Calculated properties

Q: What does ωB97M-V//ωB97X-D3(BJ) give for the gas-phase dissociative ionization e⁻ + NS → N⁺ + S + 2 e⁻ (remark: not checked against measurements)?
A: The thermochemical threshold energy at 0 K is 19.41 eV.